Computed values

r²SCAN gives CsCu3Te2 in P-3m1 a total magnetic moment per atom of 0.00 μB per atom.
PBE gives Gd2NiSi2 in C2/m a total magnetic moment per atom of 2.94 μB per atom.
PBE gives eta-MgZn2 in P63/mmc a total magnetic moment per atom of 0.00 μB per atom.
r2SCAN+rVV10 gives PrThAsTe in P4/mmm (remark: 4f moments left out) a total magnetic moment per atom of 0.00 μB per atom.
r²SCAN predicts that Ba2Ca4HgSr in P4/mmm has a total magnetic moment per atom of 0.00 μB per atom.
r²SCAN gives Br2Cs2I2Mg in I4/mmm a total magnetic moment per atom of 0.00 μB per atom.
r²SCAN predicts that F6GePb in Fm-3m has a total magnetic moment per atom of 0.00 μB per atom.
HSE06+D3 predicts that LaBi2O4I in P4/mmm has a total magnetic moment per atom of 0.00 μB per atom.